DFT results

silicon-I, N interstitial (N_i), charge -1, C2 symmetry, local vibrational mode: the highest of 2, an asymmetric Si-N-Si stretch | RPBE at r²SCAN's lattice | harmonic frequency calculated in the 64-atom host supercell with one k-point 1123 cm⁻¹